Calculated properties

Ba5Bi3O [I4/mcm], (101) surface, ending in half a plane of Ba over Bi, pattern: 1 of 2 that end so by r2SCAN+rVV10 => E_surf 0.59 J/m^2
GdSi [Pnma], (210) surface, ending in Si over Gd by r²SCAN => E_surf 1.14 J/m^2
Mn₃CrO₆ (manganese chromium oxide) [R-3], (01-12) slab, outermost layer O, subsurface O and Mn by r2SCAN+U => E_surf 1.30 J/m^2
Mg₂K₂Si₂O₇ [P-31m], (10-10) slab, outermost layer KMg, subsurface 2 O by r²SCAN => E_surf 0.83 J/m^2
double perovskite ReCaSr₂O₆, (1 0 -1) slab, outermost layer O, subsurface O by r²SCAN => E_surf 1.19 J/m^2
alpha-MgH2 [P42/mnm], (101) surface, ending in H over Mg by r²SCAN => E_surf 0.68 J/m^2
Bi3Te4 [R-3m], (10-11) surface, ending in Te over Bi, Te and Bi by r2SCAN+rVV10 => E_surf 0.42 J/m^2
Zr₂CuSb₃ (zirconium copper antimonide) [P-4m2], (1 0 0) slab, outermost layer half a plane of ZrSb₂, subsurface ZrCuSb by r²SCAN => E_surf 1.19 J/m^2
Mg-Rh-Au compound Mg₅Rh₄Au [P4/mmm], (1 0 1) slab, outermost layer MgRh, subsurface MgRh and MgAu by r²SCAN => E_surf 1.74 J/m^2
MoNiP₈ (molybdenum nickel phosphide) [P-31c], (10-10) slab, outermost layer MoP₄, subsurface 2 P by r²SCAN => E_surf 1.12 J/m^2
Zn₃As₂O₈ [P2₁/c], (0 0 1) slab, outermost layer half a plane of Zn, subsurface O by r²SCAN => E_surf 0.64 J/m^2
MnTa₂Se₆ (manganese tantalum selenide) [C2/m], (4 0 -1) slab, outermost layer Se, subsurface Ta by r2SCAN+rVV10 => E_surf 0.31 J/m^2
CaCuAs (calcium copper arsenide) [P6₃/mmc], (10-11) slab, outermost layer half a plane of Ca, subsurface Cu by r²SCAN => E_surf 1.01 J/m^2
SrAl₂Si₂ (strontium aluminum silicide) [P-3m1], (10-11) slab, outermost layer Al, subsurface Si by r²SCAN => E_surf 0.62 J/m^2
Fe₅Si₃ (iron silicide) [P6₃/mcm], (10-11) slab, outermost layer Fe, subsurface FeSi by r²SCAN => E_surf 1.98 J/m^2
NiAs-type AlAs [P63/mmc], (10-10) surface, ending in As over 2 Al by r²SCAN => E_surf 0.80 J/m^2
YAu [Cmcm], (110) surface, ending in Au over Y by r²SCAN => E_surf 1.17 J/m^2
MnTaO₄ (manganese tantalum oxide) [P2/c], (0 1 1) slab, outermost layer O, subsurface Mn by r2SCAN+U => E_surf 1.12 J/m^2
Sn₄P₃ (tin phosphide) [R-3m], (0001) slab, outermost layer Sn, subsurface P by r²SCAN => E_surf 0.33 J/m^2
Fe2Co2Ge [R-3m], (10-11) surface, ending in half a plane of Ge over Fe by r²SCAN => E_surf 2.18 J/m^2
Sc₄Sb₃Se [Cmmm], (2 0 1) slab, outermost layer Sc₄Sb₃Se, subsurface Sc₄Sb₃Se by r²SCAN => E_surf 0.51 J/m^2
V-W-Mo compound VWMo₂ [Fm-3m], (1 0 0) slab, outermost layer half a plane of Mo, subsurface VW by r²SCAN => E_surf 3.79 J/m^2
Ba3AlO4F [Pnma], (100) surface, ending in O over Ba by r²SCAN => E_surf 1.02 J/m^2
Ti-Pd-Zn compound Ti₈PdZn₃ [P4/mmm], (1 0 0) slab, outermost layer half a plane of Ti₄Zn₂, subsurface Ti₄PdZn by r²SCAN => E_surf 2.19 J/m^2